CaSnBi2O8 (Cmmm)
functional: PBEsol
ΔH_f: -1.49 eV atom⁻¹

MgHg4S3Se2 (R3m)
functional: LDA
remark: doubtful: it includes the strain energy of another functional's geometry
ΔH_f: -0.53 eV atom⁻¹

Hf3PdNi2 (P4/mmm)
functional: LDA
remark: doubtful: it includes the strain energy of another functional's geometry
ΔH_f: -0.48 eV atom⁻¹

Mg5BeNiS8 (Immm)
functional: PBEsol
ΔH_f: -1.07 eV atom⁻¹

La2RuFeSi4 (Amm2)
functional: PET-OMat-S (machine-learned potential)
ΔH_f: -0.72 eV atom⁻¹

Y4SnGeSe2 (P2/m)
functional: PBEsol
ΔH_f: -1.37 eV atom⁻¹

Fe3Co4Ge (P4/mmm)
functional: PET-OMat-S (machine-learned potential)
ΔH_f: -0.11 eV atom⁻¹

UNi2In (Fm-3m)
functional: MS0
ΔH_f: 0.03 eV atom⁻¹

Ta4Mn3 (I4/mmm)
functional: PET-OMat-S (machine-learned potential)
ΔH_f: -0.25 eV atom⁻¹

In2Ga2Al3Sb7 (R3m)
functional: PET-OMat-S (machine-learned potential)
ΔH_f: -0.12 eV atom⁻¹

Co2Pd4Ni3 (C2/m)
functional: PET-OMat-S (machine-learned potential)
ΔH_f: 0.04 eV atom⁻¹

Sr2UCdO6 (Fm-3m)
functional: MACE-MPA-0 (machine-learned potential)
ΔH_f: -2.77 eV atom⁻¹

LaZr2Si (Cmcm)
functional: PBEsol
ΔH_f: -0.45 eV atom⁻¹

AgRh2CoAl4 (R-3m)
functional: r2SCAN
ΔH_f: -0.65 eV atom⁻¹

Fe5Ge (P-3m1)
functional: r2SCAN
remark: doubtful: it includes the strain energy of another functional's geometry
ΔH_f: -0.03 eV atom⁻¹

Pb2CdS2Se (C2)
functional: PBEsol
ΔH_f: -0.53 eV atom⁻¹